{"formula": "rutile TiO2 with 1 Mg for Ti and 1 O vacancy in 8 formula units", "case": "lowest arrangement found, (110) film clamped to the lattice of IrO2, space group P1", "xc": "DFT (LDA)", "remark": "not checked against measurements; for one orientation of the dopants", "calculated band gap [eV]": 2.22}
{"formula": "Er-substituted polar orthorhombic Hf0.5Zr0.5O2 with Er on 12.5% of cation sites and 3.12% of the O sites vacant to compensate it", "case": "stress-free, one quasi-random Hf14Zr14Er4O62 cell, uniform polarization reversal with oxygen crossing the cation planes, through Pbcm", "xc": "HSE06 on r2SCAN+rVV10 geometries", "remark": "4f levels left out", "calculated band gap (at the transition state) [eV]": 4.79}
{"formula": "t-phase HfO2 (P42/nmc) with 12.5% Tm (cation-site basis) and 3.12% compensating O vacancies (O-site basis)", "case": "stress-free, one quasi-random Hf28Tm4O62 cell", "xc": "DFT-HSE06", "remark": "not checked against measurements; the tetragonal cell is distorted, and is tetragonal only on average; nearer to cubic than to tetragonal; 4f levels left out", "calculated band gap (counting any defect levels) [eV]": 6.02}
{"formula": "wurtzite AlN co-doped with Li (8.33% of cation sites) and V (8.33% of cation sites)", "case": "stress-free, one quasi-random Al40Li4V4N48 cell", "xc": "DFT (LDA)", "remark": "the same calculation in HSE06 missed its lab check; only r2SCAN+rVV10 found the lowest electronic state", "calculated band gap (counting any defect levels) [eV]": 0.04}
{"formula": "antipolar orthorhombic (Pbca) HfO2 with Si on 6.25% of the cation sites", "case": "clamped to the polar phase's (001) plane at -2% biaxial strain, in its own lowest orientation, one quasi-random Hf30Si2O64 cell", "xc": "HSE06 on r2SCAN+rVV10 geometries", "remark": "not checked against measurements", "calculated band gap (counting any defect levels) [eV]": 5.58}
{"formula": "perovskite CaHfO3", "case": "(001) film at -2% biaxial strain, space group P21/m", "xc": "DD-PBE0 on r2SCAN+rVV10 geometries", "remark": "not checked against measurements", "calculated band gap [eV]": 6.68}
{"formula": "oxygen-deficient m-HfO2, S.G. P21/c, 1.56% of the oxygen sublattice vacant without charge compensation", "case": "stress-free, Hf32O63 cell", "xc": "HSE06 on r2SCAN+rVV10 geometries", "remark": "not checked against measurements", "calculated band gap (counting any defect levels) [eV]": 2.67}
{"formula": "Ruddlesden-Popper-type Sr2TiO4 with barium substituting for 4 of the strontium atoms in 4 formula units", "case": "lowest arrangement found, stress-free, space group P4/nmm", "xc": "DD-PBE0 on r2SCAN+rVV10 geometries", "remark": "not checked against measurements", "calculated band gap [eV]": 3.72}
{"formula": "wurtzite GaN co-doped with Be (12.5% of cation sites) and Hf (12.5% of cation sites)", "case": "stress-free, one quasi-random Ga36Be6Hf6N48 cell", "xc": "DFT (LDA)", "remark": "the same calculation in HSE06 missed its lab check", "calculated band gap (counting any defect levels) [eV]": 2.09}
{"formula": "t-phase HfO2 (P42/nmc) with 6.25% La (cation-site basis) and 1.56% compensating O vacancies (O-site basis)", "case": "stress-free, one quasi-random Hf30La2O63 cell", "xc": "DFT (LDA)", "remark": "not checked against measurements; the tetragonal cell is distorted, and is tetragonal only on average", "calculated band gap (counting any defect levels) [eV]": 4.17}
{"formula": "zinc blende Al0.67Sc0.33N doped with Ti on 18.8% of cation sites, charge-compensated by cation vacancies on 6.25% of cation sites", "case": "stress-free, one quasi-random Al20Sc16Ti9N48 cell", "xc": "HSE06 on r2SCAN+rVV10 geometries", "remark": "this method missed its lab check", "calculated band gap (counting any defect levels) [eV]": 1.77}
{"formula": "ZrO2 in space group Pca2₁ (No. 29)", "case": "stress-free", "xc": "DFT-PBEsol", "calculated band gap [eV]": 3.87}
{"formula": "anatase-phase TiO2 in which germanium replaces 3 of the titanium atoms in 8 formula units", "case": "one quasi-random cell, stress-free, space group P2", "xc": "HSE06 on r2SCAN+rVV10 geometries", "remark": "not checked against measurements", "calculated band gap [eV]": 3.97}
{"formula": "Mg-doped wurtzite ZnO with Mg on 50% of cation sites", "case": "stress-free, one quasi-random Zn24Mg24O48 cell", "xc": "DFT-PBEsol", "remark": "the same calculation in HSE06 missed its lab check", "calculated band gap (counting any defect levels) [eV]": 1.86}
{"formula": "Hf0.25Zr0.75O2 (Pbcn, SG 60)", "case": "stress-free, one quasi-random Zr24Hf8O64 cell", "xc": "HSE06 on r2SCAN+rVV10 geometries", "calculated band gap [eV]": 6.25}
{"formula": "t-phase HfO2 (P42/nmc) with 6.25% Sm (cation-site basis) and 1.56% compensating O vacancies (O-site basis)", "case": "stress-free, one quasi-random Hf30Sm2O63 cell", "xc": "HSE06 on r2SCAN+rVV10 geometries", "remark": "not checked against measurements; the tetragonal cell is distorted, and is tetragonal only on average; 4f levels left out", "calculated band gap (counting any defect levels) [eV]": 6.09}
{"formula": "cation-codoped polar orthorhombic HfO2 containing Si (3.12% of cation sites) and Ti (3.12% of cation sites)", "case": "stress-free, one quasi-random Hf30SiTiO64 cell", "xc": "DFT-HSE06", "remark": "not checked against measurements", "calculated band gap (counting any defect levels) [eV]": 4.81}
{"formula": "wurtzite InN, 180° domain wall, (10-10) wall plane", "case": "the zigzag inversion boundary IDB*, at -4% biaxial strain across the polar axis", "xc": "HSE06 on r2SCAN+rVV10 geometries", "remark": "not checked against measurements; small changes of the gap are unreliable", "calculated band gap (of a single domain, on the supercell's k-mesh) [eV]": 0.66, "calculated band gap (with the walls, on the supercell's k-mesh) [eV]": 0.73, "VBM position relative to the single-domain VBM [eV]": 0.00, "ΔE_CBM (vs. single domain) [eV]": 0.07}
{"formula": "anatase TiO2 with 1 Zn for Ti and 1 interstitial Zn in 8 formula units", "case": "lowest arrangement found, stress-free, space group P1", "xc": "HSE06 on r2SCAN+rVV10 geometries", "remark": "not checked against measurements", "calculated band gap [eV]": 3.60}
{"formula": "Ca-doped wurtzite ZnO with Ca on 25% of cation sites", "case": "stress-free, one quasi-random Zn36Ca12O48 cell, uniform polarization reversal through the layered hexagonal structure", "xc": "HSE06 on r2SCAN+rVV10 geometries", "calculated band gap (at the transition state) [eV]": 3.07}
{"formula": "rock-salt MgO supercell with 1 of its 16 Mg atoms replaced by Be", "case": "(001) film clamped to the lattice of TiN, space group Cm", "xc": "r2SCAN+rVV10", "remark": "not checked against measurements", "calculated band gap [eV]": 5.43}
{"formula": "La-doped monoclinic ZrO2 (P21/c) with La on 6.25% of cation sites and charge-compensating vacancies on 1.56% of O sites", "case": "clamped to the polar phase's (111) plane at +1% biaxial strain, in its own lowest orientation, one quasi-random Zr30La2O63 cell", "xc": "HSE06 on r2SCAN+rVV10 geometries", "remark": "not checked against measurements", "calculated band gap (counting any defect levels) [eV]": 4.98}
{"formula": "Mg-substituted polar orthorhombic Hf0.5Zr0.5O2 with Mg on 3.12% of cation sites and 1.56% of the O sites vacant to compensate it", "case": "(001) film at -1% biaxial strain, one quasi-random Zr16Hf15MgO63 cell, uniform polarization reversal with oxygen crossing the cation planes, through Pbcm", "xc": "HSE06 on r2SCAN+rVV10 geometries", "calculated band gap (at the transition state) [eV]": 5.05}
{"formula": "non-polar orthorhombic HfO2 (space group Pbcn) co-doped with 6.25 cat.% Ca and 6.25 cat.% Mo", "case": "stress-free, one quasi-random Hf28Ca2Mo2O64 cell", "xc": "HSE06 on r2SCAN+rVV10 geometries", "remark": "not checked against measurements", "calculated band gap (counting any defect levels) [eV]": 3.55}
{"formula": "Ti-doped Pbcn Hf0.5Zr0.5O2 (6.25 cat.% Ti)", "case": "clamped to the polar phase's (001) plane at 0% biaxial strain, in its own lowest orientation, one quasi-random Hf15Zr15Ti2O64 cell", "xc": "DFT-PBEsol", "remark": "not checked against measurements", "calculated band gap (counting any defect levels) [eV]": 3.42}
{"formula": "sphalerite-type AlN with Mg and Ti occupying 16.7% and 16.7% of the cation sublattice, respectively", "case": "stress-free, one quasi-random Al32Mg8Ti8N48 cell", "xc": "HSE06 on r2SCAN+rVV10 geometries", "remark": "this method missed its lab check", "calculated band gap (counting any defect levels) [eV]": 2.94}
{"formula": "Al0.83Sc0.17N:Y (16.7 cat%), layered hexagonal structure with the layers fixed flat", "case": "stress-free, one quasi-random Al32Sc8Y8N48 cell", "xc": "HSE06 on r2SCAN+rVV10 geometries", "remark": "this method missed its lab check", "calculated band gap (counting any defect levels) [eV]": 2.66}
{"formula": "Ce-doped Pbcn HfO2 (6.25 cat.% Ce)", "case": "clamped to the polar phase's (001) plane at 0% biaxial strain, in its own lowest orientation, one quasi-random Hf30Ce2O64 cell", "xc": "HSE06 on r2SCAN+rVV10 geometries", "remark": "not checked against measurements", "calculated band gap (counting any defect levels) [eV]": 4.14}
{"formula": "In-doped wurtzite AlN with In on 33.3% of cation sites", "case": "(0001) film at -3% biaxial strain, one quasi-random Al32In16N48 cell, uniform polarization reversal through the layered hexagonal structure", "xc": "HSE06 on r2SCAN+rVV10 geometries", "calculated band gap (at the transition state) [eV]": 2.30}
{"formula": "Ba-substituted polar orthorhombic ZrO2 with Ba on 3.12% of cation sites and 1.56% of the O sites vacant to compensate it", "case": "(001) film at +1% biaxial strain, one quasi-random Zr31BaO63 cell, uniform polarization reversal with the polar and spacer layers swapping roles", "xc": "HSE06 on r2SCAN+rVV10 geometries", "calculated band gap (at the transition state) [eV]": 5.11}
{"formula": "Gd-substituted polar orthorhombic ZrO2 with Gd on 6.25% of cation sites and 1.56% of the O sites vacant to compensate it", "case": "(111) film at +2% biaxial strain, one quasi-random Zr30Gd2O63 cell", "xc": "HSE06 on r2SCAN+rVV10 geometries", "remark": "not checked against measurements; 4f levels left out", "calculated band gap (counting any defect levels) [eV]": 5.08}
{"formula": "AlN in the NaCl (B1) structure containing 33.3% magnesium and 16.7% vanadium on the metal sites", "case": "stress-free, one quasi-random Al24Mg16V8N48 cell", "xc": "HSE06 on r2SCAN+rVV10 geometries", "remark": "this method missed its lab check", "calculated band gap (counting any defect levels) [eV]": 1.68}